DFT results

C1 Pb1 Se1 Si1 [R3m], 2 GPa
functional: GGA-PBE
remark: doubtful
m$_{e}$*: 0.16 m0

HfGeO4 [I41/a]
functional: GGA-PBEsol
m$_{e}$*: 0.73 m0

Rb4Si2GeCS2 [Cm]
functional: GGA-PBE
remark: doubtful
m$_{e}$*: 0.26 m0

Al1 B1 N3 Sc1 [P3m1]
functional: DFT-LDA
remark: doubtful
m$_{e}$*: 2.26 m0

MgO [Fm-3m], +3% uniaxial strain along [111]
functional: GGA-PBE
m$_{e}$*: 0.33 m0

In1 N3 Sc1 Y1 [I4mm]
functional: GGA-PBEsol
m$_{e}$*: 0.27 m0

hexagonal Na3Sb [P63/mmc], +1.5% biaxial strain in the (0001) plane
functional: GGA-PBEsol
m$_{e}$*: 0.06 m0

tetragonal perovskite strontium hafnate, -0.8% (001) biaxial strain
functional: GGA-PBE
m$_{e}$*: 0.64 m0

Ba1 O6 Pb1 Sn1 Sr1 [P3m1]
functional: GGA-PBEsol
m$_{e}$*: 0.44 m0

Ca2TiGeO6 [R3]
functional: GGA-PBE
remark: doubtful
m$_{e}$*: 1.71 m0

Cd4 S1 Se5 Zn2 [P3m1], -0.5% (0001) biaxial strain
functional: r²SCAN
m$_{e}$*: 0.11 m0

cubic perovskite potassium cadmium fluoride
functional: PBE+D4
m$_{e}$*: 0.45 m0

ordered GaP$_{0.25}$As$_{0.75}$ [I-42m]
functional: GGA-PBE
m$_{e}$*: 0.03 m0
experiment: GaP0.25As0.75 (alloy, F-43m): electron mass 0.15 m_e (5.7e+18 carriers per cm³, 300 K, n-type, reflectivity and Faraday rotation)

ordered Ge$_{0.5}$Si$_{0.5}$O$_{2}$ [P6$_{3}$]
functional: GGA-PBEsol
m$_{e}$*: 1.24 m0

Ag1 Br8 In2 Rb1 [P-1], 1 GPa
functional: GGA-PBE
m$_{e}$*: 0.37 m0

Ge6 Si5 Sn1 [C2], +2% (010) biaxial strain
functional: r²SCAN
remark: doubtful
m$_{e}$*: 0.27 m0

xanthoconite silver thioarsenite
functional: mBJ
m$_{e}$*: 1.30 m0

Ca1 Cl6 Sr2 [I4/mmm]
functional: GGA-PBE
m$_{e}$*: 0.44 m0

K1 La1 O6 Sn2 [I-42m]
functional: PBEsol+D3
m$_{e}$*: 0.29 m0

Cd2 S7 Se1 Zn6 [P3m1]
functional: GGA-PBEsol
m$_{e}$*: 0.15 m0

Al2 Ga6 Se7 Te1 [P3m1], +0.5% (10-10) biaxial strain
functional: PBE+D3(BJ)
remark: doubtful
m$_{e}$*: 0.39 m0

wurtzite AlN [P63mc], -0.8% biaxial strain in the (10-10) plane
functional: GGA-PBE
m$_{e}$*: 0.30 m0

Ge2ZrTiO8 [P2], +1.5% biaxial strain in the (001) plane
functional: r²SCAN
m$_{e}$*: 2.05 m0

O5 Sb1 Ta1 [I4mm]
functional: AM05
m$_{e}$*: 0.92 m0